Computed values

HSE06 gives orthorhombic HoMoB$_4$ (space group Pbam) (remark: 4f levels left out) a computed VBM–CBM gap of 0.5 eV. HSE06 gives cubic PbTiO3 (space group Pm-3m) a computed VBM–CBM gap of 2.7 eV.